compound  symmetry  functional  remark  largest spin moment on one atom [μB]
orthorhombic copper aluminum fluoride CuAlF5  Immm, no. 71  r2SCAN meta-GGA  -  0.817
rhombohedral YFeB2O6  R-3, no. 148  DSH  not the ground state  4.438